First-principles data

monoclinic Co2 Cs4 F2 S1 Se3 in Cm, No. 8 | DD-r2SCANH+SOC | theoretical band gap 1.97 eV
tetragonal Au1 Rb1 S2 (101) in P4/mbm, No. 127, 14.5 Å thick film | HSE06 | theoretical band gap 1.88 eV
chalcopyrite AgGaTe₂, gallium-site indium (In(Ga)), site fraction 1/8 | HSE06 | energy of substitution -0.01 eV
rhombohedral Al5 As2 In2 P5 in R3m, No. 160, neutral vacancy on the arsenic sublattice (V(As)) (site 2 of 2), supercell size: 42 atoms | r²SCAN | average outward movement of the atoms coordinating the defect site -0.243 Å | maximum displacement of a host atom from its unrelaxed position 0.321 Å
NbCoCuIn in F-43m | vdW-DF-cx (remark: doubtful: it includes the strain energy of another functional's geometry) | ΔHf -0.05 eV/atom
triclinic Bi2 Pd2 Sr1 in P1̄, No. 2, bismuth-site germanium (Ge(Bi)) (5-fold site), site fraction 1/12 | PBEsol | electronic density of states near the Fermi level (within about 0.4 eV) 0.470 states/eV per atom
SnAsSe3 in R3m, sheet, 1 layer | r2SCAN+D3(BJ) | E_vac − EF 5.12 eV
tetragonal Al2 Se4 Te1 in I4/m, No. 87 | LDA (remark: doubtful: it includes the strain energy of another functional's geometry) | ΔHf -0.59 eV/atom
HfTiNi4 in F-43m, Co substituting for Ni, 1 in 16 | r2SCAN+rVV10 | electronic density of states near the Fermi level (within about 0.4 eV) 0.979 states/eV per atom
hexagonal N5 Ta1 W4 in P6̄m2, No. 187 | PBEsol | electronic density of states near the Fermi level (within about 0.4 eV) 0.438 states/eV per atom
monoclinic Br2 Cl1 Rb1 Tl2 in Cm, No. 8 | MS1 (remark: doubtful: it includes the strain energy of another functional's geometry) | ΔHf -1.28 eV/atom
orthorhombic Cd1 Te3 Zn2 (100) in Cmc2₁, No. 36, 19.7 Å thick film | PBEsol | theoretical band gap 1.44 eV
orthorhombic Au1 Ca1 In2 in Cmcm, No. 63, calcium-site sodium (Na(Ca)), site fraction 1/8 | SevenNet-l3i5 (machine-learned potential) | energy of substitution 0.96 eV
Cu2 Hf3 Rh1, (110) surface slab, ≈9-Å-thick layer, film plane {110} in the underlying cubic frame, outermost Cu exchanged for Au | HSE06 | electronic density of states near the Fermi level (within about 0.2 eV) 0.612 states/eV per atom
tetragonal Ga2 Mo1 Nb2 (101) in P4/mbm, No. 127, 6.2 Å thick film | HSE06 (remark: doubtful: it includes the strain energy of another functional's geometry) | surface energy σ 2.42 J/m2
tetragonal Hf2 Pt9 Zn1 in P4/mmm, No. 123, platinum-site palladium (Pd(Pt)) (site 2 of 4), site fraction 1/18 | HSE06 | energy of substitution 0.23 eV
orthorhombic C3 Si2 Ta1 (110) in Cmc2₁, No. 36, 4.9 Å thick film | PBEsol | E_vac − EF 3.42 eV
cubic Ga1 Mg1 Ni1 Ru1 in F4̄3m, No. 216, neutral nickel on the ruthenium site (Ni(Ru)), supercell size: 32 atoms | HSE06 | electronic density of states near the Fermi level (within about 0.4 eV) 0.270 states/eV per atom
triclinic Co5 Fe4 Hf1 Zr2 in P1, No. 1 | r²SCAN | density 8.877 g/cm^3 | nearest-neighbor distance averaged over all atoms 2.486 Å | unit-cell parameter a 4.849 Å | lattice parameter b 4.904 Å | c lattice constant 8.389 Å | average nearest-neighbor distance around Co (CN = 6) 2.437 Å
tetragonal Cr1 Ti1 V2 in P4/mmm, No. 123, neutral chromium on the titanium site (Cr(Ti)), 32-atom cell, μi = μi(pure element) | r²SCAN | formation enthalpy 0.42 eV
tetragonal Au1 Ca2 Pd3 Si4 in P4̄m2, No. 115, neutral vacancy on the calcium sublattice (V(Ca)), 40-atom cell, μi = μi(pure element) | PBEsol | formation enthalpy 3.70 eV
hexagonal Mg₃BN₃, boron-site gold (Au(B)), site fraction 1/6 | r²SCAN | net spin magnetization integrated over the cell 2 μB | largest on-site spin moment 0.470 μB
hexagonal Al1 Pd1 Ti1 (101̄0) in P6₃/mmc, No. 194, 3.8 Å thick film | r²SCAN | electronic density of states near the Fermi level (within about 0.2 eV) 1.216 states/eV per atom
monoclinic Au3 Cu1 Pd1 in Cm, No. 8 | r²SCAN | density 15.88 g/cm^3 | nearest-neighbor distance averaged over all atoms 2.776 Å | unit-cell parameter a 8.899 Å | lattice parameter b 3.969 Å | c lattice constant 6.287 Å | angle between the a and c axes of the conventional cell 134.2 degrees